According to DFT-r2SCAN, V_O–N complex near the a-SiO$_2$/a-InGaZnO$_4$ interface, model 2 (2.3 Å into the amorphous InGaZnO4 from interface 1) (remark: one site in one model; includes a wider rearrangement of the stack; not checked against measurements) has a N binding energy at fixed charge state q = +1 (free-atom reference, positive = bound) of 4.48 eV and a N binding energy at fixed charge state q = 0 (free-atom reference, positive = bound) of 4.45 eV.
At the PBE0-D3(BJ) level, the gas-phase reaction Rh(EtCp)(cod) → Rh(CH3)(cod) + cyclo[C(CH2)CHCHCHCH] (cod: 1,5-cyclooctadiene) (remark: not checked against measurements) shows a reaction enthalpy Δ$_r$H at T = 298 K of 322.0 kJ mol⁻¹ and a ΔS$_{rxn}$ (298 K, 1 bar) of 204 J/(mol K).
At the transition-state theory on RPBE//r²SCAN+rVV10 level, the reaction AsH3(g) → AsH2* + H* (dissociative adsorption; AsH2 goes to the Ga atom and H to the As atom) at two bonded surface atoms (bare Ga and bare As) on clean GaAs(110) surface (1.35 nm² cell) (remark: r2SCAN+rVV10 missed its lab check on barriers) shows a log rate (base 10, s⁻¹ per free site) with the gas at 1 Torr as the initial state, at 400 °C of -6.1, a log rate (base 10, s⁻¹ per free site) with the gas at 1 Torr as the initial state, at 550 °C of -4.5 and a log rate (base 10, s⁻¹ per free site) with the gas at 1 Torr as the initial state, at 700 °C of -3.3.
At the DFT-r2SCAN level, an O atom (bonded to 1 In, 2 Ga and 1 Zn; 3.12 Å from the defect) at an O vacancy (charge +2; the missing O was bonded to 3 In; nearest metals In at 2.3 Å, In at 2.6 Å, In at 2.7 Å, Ga at 2.8 Å and Ga at 3.1 Å) in amorphous InGaZnO4 (cooled at 3 K/ps) (remark: such values missed their lab check; a learned potential made the glass) shows a ¹⁷O C_Q of 3.18 MHz and an asymmetry parameter of the nuclear quadrupole interaction of 0.64.
At the rev-vdW-DF2 level, SiH$_3$N(C(CH$_3$)(NCH$_3$))(CH$_3$)* → Me-amd* + SiH$_3$* on the Ru/Si-terminated (110) surface of CsCl-type RuSi (Me-amd: N,N'-dimethylacetamidinate) (remark: it probably has a faster way to split) shows a r(N···Si) of the scissile bond in the transition structure of 2.58 angstrom, a TS imaginary mode frequency with a frozen slab (absolute value) of 161 1/cm, a net Bader charge of the adsorbate at the transition state of -0.27 e and a zero-point energy correction to the forward activation energy of -0.05 eV.
According to B2GP-PLYP-D3(BJ)//ωB97X-D3(BJ), the fragmentation of an isolated Pt(OH)$_2$ molecule into Pt(OH)⁻ and OH upon electron attachment (remark: not checked against measurements; a ground state's spin is unsure) has a thermodynamic energy threshold E$_{thr}$ at 0 K of 1.54 eV.
At the DD-PBE0 level, O-site N in amorphous In-Ga mixed oxide ([In]:[Ga] = 1:1) (at an O site originally bonded to Ga at 1.85 Å, Ga at 1.88 Å, Ga at 2.04 Å) (remark: a learned potential made the glass; not checked against measurements, and a related check on crystals missed; one site in one model) shows a reaction energy for filling the oxygen vacancy with ½N$_2$ (charge state 0 → -1, Fermi level at the CBM, negative if favorable) of -0.61 eV and a reaction energy for filling the oxygen vacancy with ½N$_2$ (charge state +2 → -1, Fermi level at the CBM, negative if favorable) of -1.18 eV.
According to r²SCAN+rVV10, MeSO3H adsorbed on bare monoclinic WO3(001) (coverage 0.92 per nm², intact) has a shortest O_ads–W_surf bond distance of 2.25 angstrom, a shortest hydrogen-to-acceptor distance, O-H···O, with the H from the adsorbate of 1.55 angstrom, a maximum change in S–O bond length upon adsorption of -0.058 angstrom, a maximum change in O–H bond length upon adsorption of 0.047 angstrom and a maximum change in S–C bond length upon adsorption of -0.010 angstrom.
At the B2GP-PLYP-D3(BJ)//ωB97X-D3(BJ) level, the dipolar dissociation (DD) channel e⁻ + IrI$_2$ → I⁻ + [IrI]⁺ + e⁻ (gas phase) (remark: not checked against measurements) shows a thermodynamic energy threshold E$_{thr}$ at 0 K of 8.40 eV.
According to transition-state theory on rev-vdW-DF2//r²SCAN+rVV10, the reaction OH* + Hacac → acac* + H2O (Hacac = acetylacetone (enol)) on a-TiO$_2$ (4.1 OH/nm²) (1.46 nm² cell, gas at 10 Pa) (remark: this method missed its lab check on sticking probabilities; one patch of a glass that a learned potential made; with estimated vibrations) has an Arrhenius activation energy for reaction from the adsorbed state (250 °C) of 0.05 eV, a base-10 logarithm of the unimolecular rate constant from the adsorbed state in s⁻¹ at 250 °C of 12.4, a log10 of the backward rate constant (s⁻¹) at 250 °C of 12.1 and a log10 of the probability of reaction per gas-surface collision at 250 °C of -2.8.
According to ωB97M-V//r²SCAN+rVV10, pentakis(dimethylamido)tantalum adsorbed on a full inhibitor layer of bis(dimethylamino)dimethylsilane (bound by SiMe2(NMe2)2 + H* → SiC4H12N* + C2H7N; 2.1 per nm²), less one molecule per cell, on a-SiO$_2$ (4.1 OH/nm²) (1.45 nm² cell) (remark: not checked against measurements; one patch of a glass that a learned potential made; the reference layer relaxed to a lower form; the slab has a lower form) has an adsorption energy for molecular (undissociated) adsorption, negative if favorable of -0.97 eV.
According to PBEsol ΔSCF on r²SCAN+rVV10 geometries, a surface Ti atom (bonded to 8 Si, and to Cl and Al of the adsorbate; 0.1 Å above the adsorbate-free surface's top heavy atom) beside intact adsorbed AlCl3 on bare TiSi$_2$ (001) substrate (C54 phase) (coverage 0.64 per nm²) (remark: its lab check passed, but had no case like this; the thin slab distorts; the surface is metastable, as it has a lower form; its calibration, in a metal, may not carry over; at best metastable, as a reacted form is lower; a bond of the surface opens) has a BE(Ti 2p3/2) relative to the Fermi edge with single-line experimental calibration of 454.13 eV.
At the transition-state theory on PBEsol with r²SCAN+rVV10's prefactor level, a single adatom of Mo on the Ru(0001) substrate capped with one pseudomorphic Al layer (remark: not checked against measurements; functionals disagree on its spin; the added element's arrangement is assumed) shows a single-path hopping rate in the most favourable direction at 25 °C of 1.4e+09 s⁻¹, a single-path hopping rate in the most favourable direction at 100 °C of 6.6e+09 s⁻¹, a single-path hopping rate in the most favourable direction at 250 °C of 3.8e+10 s⁻¹ and a single-path hopping rate in the most favourable direction at 400 °C of 1e+11 s⁻¹.
According to rev-vdW-DF2//PBE0-D3(BJ), the gas-phase reaction CoCp2 → Co + [CH]1[CH][CH][CH]([CH]2[CH][CH][CH][CH]2)[CH]1 (remark: not checked against measurements; a ground state's spin is unsure) has a reaction enthalpy Δ$_r$H at T = 298 K of 504.4 kJ mol⁻¹.
According to ωB97M-V//ωB97X-D3(BJ), the gas-phase dissociative electron attachment e⁻ + PdO → Pd + O⁻ (remark: not checked against measurements) has a thermodynamic energy threshold E$_{thr}$ at 0 K of 0.68 eV.
According to ωB97M-V/SMD//B3LYP-D4 with no outer waters, aqueous [Co(C4H4O6)(H2O)4]⁺ (octahedral, singlet, ligand bound by 1 alcohol O and 1 carboxyl O, protonated at alcohol O and carboxyl O; ligand, in any protonation state: L-tartrate) has a Wiberg bond order from Co to the ligand's alcohol O of 0.56, a WBI(Co–O_carboxyl) of 0.46, a minimum Co–water Wiberg bond order of 0.25 and a highest Wiberg bond index (WBI) between Co and a coordinated water molecule of 0.35.